Compound; Symmetry; Case; Theory; Computed band-gap energy [eV]; measured
manganese ruthenium antimonide MnRu2Sb; Fm-3m, no. 225; -; HISS; 0.0; -
Ge2S3H2; R-3, no. 148; under biaxial strain of +1.5% in the (0001) plane, other dimensions fixed; HSE06+D3; 3.7; -
Sb2Si3S9; P6_3/m, no. 176; (0001)-plane biaxial strain: +1%; HSE06+D3(BJ); 2.9; -
tantalum monosulfide; P6_3/mmc, no. 194; -; HSEsol; 0.0; -
Mo8Cr intermetallic; I4/mmm, no. 139; under biaxial strain of +2% in the (001) plane, other dimensions fixed; HSE06; 0.0; -
cesium beryllium arsenide Cs4BeAs2; R-3m, no. 166; -; HSE06; 1.5; -
NbNi2Al8; Immm; +3% biaxial strain in the (100) plane; HSE06; 0.0; -
ZrNbSnS6; P-31c; -; LDA; 0.0; -
lanthanum zirconate; C2/m, no. 12; (001)-plane biaxial strain: -1.5%; HSE06; 5.7; -
magnesium mercury zinc selenide MgHgZnSe3; Imm2, no. 44; -; DD-r2SCANH; 1.7; -
NbVN2; P-6m2; -; MS2; 0.0; -
titanium platinum nickel silicide Ti3Pt2NiSi3; Cm, no. 8; -; DD-RSH-CAM; 1.1; -
copper zinc germanium sulfide; Ama2, no. 40; -; PBEsol; 0.0; Cu2ZnGeS4 (phase not stated): band gap = 2.28 eV
WVS2Se2; P-6m2, no. 187; -; PBEsol+DMFT; 0.0; -
niobium telluride Nb3Te; Pm-3n, no. 223; -; WC; 0.0; band gap = 0 eV (A15, a metal, no gap)
Sr2Cu2O5; Pbam; -2.4% uniaxial strain along [100]; PBEsol+DMFT; 0.0; -
BiAlPAs; Pmm2, no. 25; -; LDA; 0.0; -
molybdenum chromium gallium carbide MoCrGaC; P-3m1, no. 164; -; HISS; 0.0; -
lanthanum rhodium oxide LaRh2O6; P-31m, no. 162; (10-10)-plane biaxial strain: -2.4%; PBEsol; 0.0; -
CoPt3Ni4 intermetallic; Imm2, no. 44; -; HISS; 0.0; -
CaZrSeO6; P312, no. 149; same cell size and shape as CaZrTeO6; HSE06; 3.6; -
L10 NiFe; P4/mmm, no. 123; ε_[110] = +2.25%, uniaxial; r²SCAN; 0.0; -
ramsdellite titanium dioxide; Pnma, no. 62; +2.4% [001] uniaxial strain, lateral dimensions fixed; LDA; 2.4; unstrained TiO2 (phase not stated): band gap = 3.0 eV (298 K)
Pb2Sn2AsSb3; C2/m; -; HSE12s; 0.0; -